Calculated properties

HISS run on PtV2Se6 (space group C2/m) finished: total magnetic moment per atom = 0.31 μB/atom
rVV10 run on Li2ReBr6 (space group P-31m), sheet, 2 layers (remark: not the ground state) finished: total magnetic moment per atom = 0.33 μB/atom
rVV10 run on Mn2SSe2 (space group R-3m) finished: total magnetic moment per atom = 1.51 μB/atom
AM05 run on Ni₅Au (space group Cmmm) finished: total magnetic moment per atom = 0.46 μB/atom
MS-PBEl run on BaCuCrTeS₂ (space group P2₁/m) finished: total magnetic moment per atom = 0.50 μB/atom
r2SCAN meta-GGA run on CoNi₂, (0001)-cut slab, thickness ≈ 12 Å, indexed as {111} in the underlying cubic cell, Pt substituted for the outermost Ni finished: total magnetic moment per atom = 0.94 μB/atom
PBEsol+U run on Ca₂MnO₄, (010)-cut slab, approximately 14 Å thick, indexed in the ordered unit cell, with Pb on the outermost Ca sites finished: total magnetic moment per atom = 0.43 μB/atom
DFT-LDA run on SrReF6 (space group Fm-3m), (110) surface, 9.2 Å film finished: total magnetic moment per atom = 0.36 μB/atom